| Compound | System | Method | Remark | Result |
|---|---|---|---|---|
| bare copper(111) | reaction Mo(PhEt)2 → Mo(PhEt)* + PhEt* (Mo(PhEt)2 = bis(ethylbenzene)molybdenum), 1.48 nm² cell | optB88-vdW//r2SCAN+rVV10 | r2SCAN+rVV10 missed its lab check on barriers; a structure isn't fully relaxed; the path was followed in a higher electronic state; the saddle covers only part of the step | TS energy relative to separated reactants -0.01 eV |
| amorphous HfO₂ with 6.7 OH/nm² | reaction O-H* + Hf(NMe2)4 → O-Hf(NMe2)3* + HNMe2 (Hf(NMe2)4 = tetrakis(dimethylamido)hafnium) at a full inhibitor layer of octylphosphonic acid (bound by OctPO3H2 + OH* → PC8H17O3* + H* + H2O; 5.0 per nm²), less one molecule per cell,, 1.19 nm² cell, gas at 10 Pa | transition-state theory on ωB97M-V//r2SCAN+rVV10 | not checked against measurements; from a constrained structure, not a true saddle; one patch of a glass that a learned potential made; the final products' energy is unknown; the reference layer relaxed to a lower form; with estimated vibrations | log10 of the net rate per site in s⁻¹ at 150 °C, ignoring competing reactions -59.2; log10 of the net rate per site in s⁻¹ at 250 °C, ignoring competing reactions -48.9; log10 of the net rate per site in s⁻¹ at 350 °C, ignoring competing reactions -41.9 |
| Si(110) at 1 ML H coverage (one H on every top-layer Si) | reaction Si-H* + Hf(NEtMe)4 → Si-Hf(NEtMe)3* + HNEtMe (Hf(NEtMe)4 = tetrakis(ethylmethylamido)hafnium), 1.25 nm² cell | rev-vdW-DF2//r2SCAN+rVV10 | not checked against measurements; crowded by its periodic images | ΔE_rxn (separated reactants → separated products) -0.10 eV |
| bare Cu(111) versus 4H-SiC(0001), with one OH on each top Si atom | initial uptake of tetrakis(tert-butoxo)hafnium with no inhibitor, precursor at 10 Pa | transition-state theory on r2SCAN+rVV10 (no better than guessing on published processes) | this method missed its lab check on sticking probabilities; first steps on ideal surfaces, not a film's selectivity; the limits are for a further step that takes 1 s or no time; this approach missed its lab check on selectivity | lower limit of log10 of the uptake rate on Cu(111) over that on hydroxylated SiC at 350 °C 4.1; upper limit of the base-10 logarithm of the rate of uptake on Cu(111) relative to that on hydroxylated SiC at 350 °C 7.8 |
| hydroxylated rutile SnO₂(110) carrying 4.7 terminal OH per nm² and 4.7 bridging OH per nm² | tricarbonyl(trimethylenemethane)ruthenium adsorbed on a full inhibitor layer of (dimethylamino)trimethylsilane (bound by SiMe3(NMe2) + H* → SiC3H9* + C2H7N; 2.3 per nm²), 1.29 nm² cell | r2SCAN+rVV10 | sensitive to the slab's thickness | d_min(H_molecule–H_inhibitor) 2.28 Å; height of the precursor Ru atom above the topmost heavy atom of the undisturbed layer 3.6 Å; total Bader charge of the adsorbed molecule -0.01 e |
| Ru(0001), with a full layer of H in fcc hollows | tricarbonyl(trimethylenemethane)ruthenium adsorbed, 1.01 nm² cell | r2SCAN+rVV10 | - | Δμ_z of the cell on adsorption, with z along the outward normal and positive meaning positive end outward 0.11 e Å; work-function shift on adsorption -0.19 eV; ZPE correction to the adsorption energy 0.01 eV; molar entropy of adsorption (harmonic) at 250 °C and 1 bar -169 J/(mol K) |
| amorphous SiO2 with 4.1 OH per nm² | tricarbonyl(trimethylenemethane)ruthenium adsorbed on a full inhibitor layer of phenylphosphonic acid (bound by PhPO3H2 + OH* → PC6H6O3* + H2O; 3.4 per nm²), less one molecule per cell,, 1.45 nm² cell, gas at 10 Pa | transition-state theory on rev-vdW-DF2//r2SCAN+rVV10 | not checked against measurements; one patch of a glass that a learned potential made; the slab has a lower form; with estimated vibrations | common logarithm of the fraction of sites occupied by the intact molecule at equilibrium at 250 °C, disregarding reactions -7.4 |
| bare TiN(100) surface | reaction [C7H5O2]* + Ru(tmm)(CO)3 → [C7H5O2]Ru(tmm)(CO)2* + CO (Ru(tmm)(CO)3 = tricarbonyl(trimethylenemethane)ruthenium) at a full inhibitor layer of benzoic acid (bound by PhCOOH → C7H5O2* + ½ H2; 5.6 per nm²), 1.78 nm² cell, gas at 10 Pa | transition-state theory on rev-vdW-DF2//r2SCAN+rVV10 | not checked against measurements; a structure isn't fully relaxed; from a constrained structure, not a true saddle; its electronic state is in doubt; other bonds change too; with estimated vibrations | log10 k_fwd (k_fwd in s⁻¹, adsorbed reactant) at 250 °C -141.9 |
| wurtzite-phase ZnO(0001) hydroxylated to a coverage of 5.6 bridge-bonded OH per nm² | reaction O-H* + HfCp(NMe2)3 → O-Hf(C5H5)(NMe2)2* + HNMe2 (HfCp(NMe2)3 = (cyclopentadienyl)tris(dimethylamido)hafnium), 1.08 nm² cell, gas at 10 Pa | transition-state theory on HSE06-D3(BJ)//r2SCAN+rVV10 | r2SCAN+rVV10 missed its lab check on sticking probabilities; a lower path may exist; a lower, reacted state exists; includes a rearrangement of the surface; other bonds change too; the adsorbed molecule has a nearly broken bond; the polar slab has an unscreened field | log10 of the net rate per site in s⁻¹ at 150 °C, ignoring competing reactions 4.1; log10 of the net rate per site in s⁻¹ at 250 °C, ignoring competing reactions 4.1; log10 of the net rate per site in s⁻¹ at 350 °C, ignoring competing reactions 4.0; log10 of the net rate per site in s⁻¹ at 450 °C, ignoring competing reactions 4.0 |
| amorphous WO3 with 4.1 OH per nm² (a model of tungsten's native oxide), carrying the product of O-H* + Ru(cymene)(chd) → O-Ru(chd)(cymene·H)* | reaction Ru(chd)(cymene·H)* + H2 → Ru(cymene·H)(H2)* + chd, 1.46 nm² cell | rev-vdW-DF2//r2SCAN+rVV10 | not checked against measurements; a higher saddle may lie on the way; a lower path may exist; an unconfirmed saddle; one patch of a glass that a learned potential made | surface reaction barrier starting from the adsorbed state 1.21 eV; TS energy relative to separated reactants 1.14 eV |
| (0001)-oriented 4H-SiC whose topmost Si atoms each carry one chemisorbed H | reaction Si-H* + HfCp(NMe2)3 → Si-NMe2* + HfH(C5H5)(NMe2)2 (HfCp(NMe2)3 = (cyclopentadienyl)tris(dimethylamido)hafnium), 0.98 nm² cell | rev-vdW-DF2//r2SCAN+rVV10 | r2SCAN+rVV10 missed its lab check on barriers; on the hexagonally stacked one of this polytype's two terraces | surface reaction barrier starting from the adsorbed state 2.88 eV; TS energy relative to separated reactants 2.30 eV |
| bare tungsten(110) | reaction Ta(NMe2)5 → Ta(NMe2)4* + NMe2* (Ta(NMe2)5 = pentakis(dimethylamido)tantalum) at a full inhibitor layer of aniline (bound by aniline → C6H6N* + ½ H2; 2.7 per nm²), 1.48 nm² cell, gas at 10 Pa | transition-state theory on optB88-vdW//r2SCAN+rVV10 | not checked against measurements; a product has no bond to the surface, and might desorb; with estimated vibrations | log10 of the net rate per site in s⁻¹ at 150 °C, ignoring competing reactions -25.1; log10 of the net rate per site in s⁻¹ at 250 °C, ignoring competing reactions -21.5; log10 of the net rate per site in s⁻¹ at 350 °C, ignoring competing reactions -19.9 |